Task: estimate the DFT (r2SCAN) result for Cr3WV2 in Cmmm, no. 65.
Answer: average QTAIM charge of V 0.57 e, average QTAIM charge of W -0.63 e and average QTAIM charge of Cr -0.17 e

Task: estimate the r2SCAN+U result for FeZnCa2Si4O12 in C2, no. 5.
Answer: magnetic moment per atom 0.00 Bohr magnetons per atom

Q: What does r2SCAN+rVV10 give for C26H34Br4Ru2 in P-1, no. 2?
A: The V/N is 10.0 A^3/atom.

Task: estimate the r2SCAN+U shifted to the HSE06 gap result for Zn3Fe2Se6O18 in P21/c, no. 14.
Answer: long-wavelength refractive index 1.93, ε_inf 3.71, refractive index at 589 nm 1.98, Δn (long-wavelength limit) 0.107, birefringence (λ = 589 nm) 0.122 and Abbe number (νd) 22

Task: estimate the r2SCAN shifted to the HSE06 gap result for KH4C2PO6 in P21, no. 4.
Answer: refractive index n at 15° from [100] (λ = 589 nm) 1.51, nb(589 nm) 1.55 and refractive index n for 589 nm light polarised at 26° to the c axis 1.56

Q: What does DFT (r2SCAN) give for Ni4La2As3P in P-4m2, no. 115?
A: The 4s-projected electron count per As site in the occupied bands is 1.5, the centre of gravity of the occupied As 4s states with respect to the Fermi energy is -11.70 eV, the 4p-projected electron count per As site in the occupied bands is 3.7, the centre of gravity of the occupied As 4p states with respect to the Fermi energy is -4.05 eV, the 3p-projected electron count per P site in the occupied bands is 3.6 and the centre of gravity of the occupied P 3p states with respect to the Fermi energy is -4.24 eV.

Q: What does r2SCAN+rVV10 give for C15H12N2OS in P-1?
A: The G-modulus is 4.8 GPa, the Young's modulus of elasticity is 12.8 GPa, the negative ratio of transverse to axial strain is 0.33, the calculated density is 1.49 g/cc, the K is 11.7 GPa and the elastic anisotropy (universal index) is 6.1.

Q: What does DFT (r2SCAN) give for Al5ZnSc2 in Pbam, no. 55?
A: The bulk modulus K is 93 GPa.

Q: What does r2SCAN+U give for PaAlCoO6 in P312, no. 149?
A: The E_form is -2.76 eV per atom.

Task: estimate the DFT (r2SCAN) result for In6ScLa in P4/mmm, no. 123.
Answer: G-modulus 27.9 GPa, Young's modulus of elasticity 72.4 GPa, negative ratio of transverse to axial strain 0.30, calculated density 7.28 g/cc, K 59.0 GPa and elastic anisotropy (universal index) 0.03

Task: estimate the DFT (r2SCAN) result for ZrFeAl2 in P21/m.
Answer: V/N 16.2 A^3/atom

Q: What does DFT (r2SCAN) give for Ga4Nb2La in I4/mmm, no. 139?
A: The La-5d N(EF) per eV per La atom is 0.54, the La-4f N(EF) per eV per La atom is 0.068, the Nb-4d N(EF) per eV per Nb atom is 1.25, the Ga-4s N(EF) per eV per Ga atom is 0.020 and the Ga-4p N(EF) per eV per Ga atom is 0.18.

Q: What does DFT (r2SCAN) give for Co14Y2B in P42/mnm, no. 136?
A: The average QTAIM charge of Y is 1.68 e, the average QTAIM charge of Co is -0.20 e and the average QTAIM charge of B is -0.56 e.

Q: What does DFT (r2SCAN) give for Ca2NF in Fd-3m?
A: The electron effective mass mn* (density of states) is 0.49 m_0, the effective density of states at the conduction band edge at 300 K is 8.7e+18 per cm³, the energy separation to the next conduction band is 0.44 eV, the hole effective mass mp* is 6.4 m_0, the valence band DOS mass is 24 m_0 and the 300 K effective density of valence-band states NV is 3e+21 per cm³.

Q: What does DFT (r2SCAN) give for BaLaAgO3 in P21/m?
A: The energy separation ΔE to the next valence band is 0.00 eV.

Q: What does DFT (r2SCAN) give for RhNb5Ta4 in P4/mmm, no. 123?
A: The C11 is 261 GPa, the C12 is 183 GPa, the C13 is 157 GPa, the C33 is 270 GPa, the C44 is 44.0 GPa and the C66 is 51.3 GPa.

Q: What does DFT (r2SCAN) give for Zr4SiC2Sb in P-6m2, no. 187?
A: The bare plasma frequency ωpl is 4.56 eV, the root-mean-square Fermi velocity is 5.49 ×10⁵ m/s, the ρ0λ product is 13.4 ×10⁻¹⁶ Ω m², the minimum plasma frequency is 3.32 eV, the largest principal plasma frequency is 5.07 eV and the resistivity × MFP along the best axis is 11.1 ×10⁻¹⁶ Ω m².

Q: What does DFT (r2SCAN) give for Sn2ZnMgAs4 in I-4, no. 82?
A: The r²SCAN energy gap without spin-orbit interaction is 0.65 eV.

Task: estimate the DFT (r2SCAN) result for CsAu(NH3) in C2/c.
Answer: 1s-projected electron count per H site in the occupied bands 0.5 and H 1s-band center vs. VBM (occupied states) -8.77 eV

Task: estimate the r2SCAN+U+rVV10 result for RbInCrCl6 in C2.
Answer: b-axis electron effective mass 21 m_0 and electron effective mass me* at 17° to [101] 41 m_0

Task: estimate the r2SCAN+rVV10 result for Ba3Te2 in R-3m.
Answer: interband part of Im ε(ω) at a photon energy of 0.5 eV 11, interband part of Im ε(ω) at a photon energy of 0.75 eV 4.2, interband part of Im ε(ω) at a photon energy of 1 eV 3.6, interband part of Im ε(ω) at a photon energy of 1.25 eV 2.5, interband part of Im ε(ω) at a photon energy of 1.5 eV 2.7 and interband part of Im ε(ω) at a photon energy of 2 eV 1.1

Q: What does DFT (r2SCAN) give for Zn5Pt2Rh in I4/mmm, no. 139?
A: The energy width ΔE of the hyperbolic window is 0.00 eV and the average interband dielectric loss factor ε″ over the 800–2500 nm band is 33.

Task: estimate the r2SCAN+rVV10 result for HgTlSbS3 in P21/m, no. 11.
Answer: energy separation ΔE to the next valence band 0.28 eV

Q: What does DFT (r2SCAN) give for AlSrON in Pca21, no. 29?
A: The average QTAIM charge of Sr is 1.54 e, the average QTAIM charge of Al is 2.49 e, the average QTAIM charge of O is -1.63 e and the average QTAIM charge of N is -2.40 e.